{"formula": "In2S3", "sg": "No. 12", "measured": "In2S3 (β, I41/amd): smallest direct gap 2.03 eV (300 K, optical)", "xc": "HSE06", "calculated smallest direct gap [eV]": 1.867}
{"formula": "C5Ge3Ti2", "sg": "No. 160", "xc": "DD-RSH-CAM", "calculated smallest direct gap [eV]": 2.332}
{"formula": "IK2O6Y", "sg": "No. 225", "case": "+3% biaxial strain in the (001) plane, other dimensions held", "xc": "r²SCAN+rVV10", "calculated smallest direct gap [eV]": 2.694}
{"formula": "ZnC2N2S2", "sg": "C2/m", "xc": "HSE06", "calculated smallest direct gap [eV]": 4.648, "harmonic average of the effective mass of holes over crystal directions [m0]": 0.927}
{"formula": "CdP2Si chalcopyrite", "case": "+2% biaxial strain in the (100) plane", "measured": "unstrained CdP2Si (I-42d): smallest direct gap 2.71 eV (300 K, reflectance spectra)", "xc": "r²SCAN0", "calculated smallest direct gap [eV]": 2.942}
{"formula": "Rb2MgCl2Br2", "sg": "I4/mmm", "xc": "r²SCAN+rVV10", "calculated smallest direct gap [eV]": 5.216}
{"formula": "LaCuS2", "sg": "Pmma", "xc": "HSE06", "calculated smallest direct gap [eV]": 1.374}
{"formula": "ordered In1.5Ga0.5NAs", "sg": "No. 8", "case": "+1% biaxial strain in the (010) plane, other dimensions held", "xc": "revM11", "calculated smallest direct gap [eV]": 4.040}
{"formula": "InBPSb", "sg": "R3m", "xc": "HSE06", "calculated smallest direct gap [eV]": 1.275}
{"formula": "ordered Cs0.5K0.5NaS", "sg": "No. 99", "xc": "PBEsol", "calculated smallest direct gap [eV]": 2.419}
{"formula": "Ba3Hf2O9Sn", "sg": "No. 164", "xc": "HSE06", "calculated smallest direct gap [eV]": 6.153}
{"formula": "ordered Al0.75In0.25As", "sg": "No. 215", "xc": "HSE06", "calculated smallest direct gap [eV]": 2.183}